Calculated properties

KNaSr₂Ti₂Ta₂N₈ [P4/nmm] by r²SCAN -> formation energy -1.30 eV per atom
AlSiCN [Pmn2₁] by r²SCAN -> formation energy -0.94 eV per atom
Al7IrW12O48 [P1] by r²SCAN -> formation energy -2.43 eV per atom
Cd₂SiS₄ [Pnma] by r²SCAN -> formation energy -0.78 eV per atom
ordered In₀.₁₂₅Ga₀.₈₇₅Sb [F4̄3m] by r²SCAN+rVV10 -> formation energy -0.20 eV per atom
CeHfO4 [C2/c] by r²SCAN -> formation energy -3.70 eV per atom
Hf₄Zr₃SbO₁₆ [P1] by r²SCAN -> formation energy -3.43 eV per atom
K₂SnO₂ [P2₁2₁2₁] by r²SCAN -> formation energy -1.56 eV per atom
Zr₄Zn₅Al₉ [Cmmm] by r²SCAN -> formation energy -0.41 eV per atom
RaBi₂O₆ [P3̄1m] by HSE06 -> formation energy -1.29 eV per atom
Ta₃Ru₈Sn₅ [P4/mmm] by r²SCAN -> formation energy -0.26 eV per atom
Mg₇Zn₃Ni₅O₁₅ [I4mm] by HSE06 -> formation energy -2.09 eV per atom